{"formula": "polar orthorhombic (Pca21) ZrO2 with Lu on 12.5% of the cation sites and compensating vacancies on 3.12% of the O sites", "case": "zero stress, one Zr28Lu4O62 special quasirandom structure (SQS)", "xc": "r2SCAN+rVV10", "mean Bader charge of Lu [e]": 2.22, "mean Bader charge of Zr [e]": 2.68, "mean Bader charge of O [e]": -1.35}
{"formula": "a-InGaZnO4 (low density, 5.53 g/cc)", "case": "Zn atom (bonded to 4 O; 2.74 Å from the defect) at interstitial H (charge -1; as a hydroxyl; nearest metals Ga at 2.3 Å, Zn at 2.4 Å, Zn at 2.7 Å, Ga at 2.8 Å and In at 2.9 Å)", "xc": "r²SCAN", "remark": "such values missed their lab check; a learned potential made the glass; metals trap two of the electrons, and in HSE06 such forms are almost never as stable as charge +1; the sign means little, as η is near 1", "quadrupole coupling C_Q of ⁶⁷Zn [MHz]": -14.0, "field-gradient asymmetry η": 0.92}
{"formula": "alpha-quartz silica", "sg": "P3221, No. 154", "case": "P(Si)-B(Si), spin-1/2 center with charge -1 and roughly C1 symmetry", "xc": "DD-PBE0 on HSE06 geometries", "remark": "this charge is never the stable one", "net spin on all the B atoms [electrons]": 0.00, "net spin on all the O atoms [electrons]": 0.47, "net spin on all the P atoms [electrons]": 0.52, "net spin on all the Si atoms [electrons]": 0.01}
{"formula": "addition reaction MoOCl3 + HCl → Mo(OH)Cl4 in the gas phase", "xc": "transition-state theory with Eckart tunneling on ωB97M-V//ωB97X-D3(BJ)", "remark": "not checked against measurements; may be far slower at low pressure", "log10 of the rate constant in cm³ molecule⁻¹ s⁻¹ (100 °C, high-pressure limit)": -21.8, "log10 of the rate constant in cm³ molecule⁻¹ s⁻¹ (200 °C, high-pressure limit)": -20.2, "log10 of the rate constant in cm³ molecule⁻¹ s⁻¹ (300 °C, high-pressure limit)": -19.0, "log10 of the rate constant in cm³ molecule⁻¹ s⁻¹ (400 °C, high-pressure limit)": -18.2}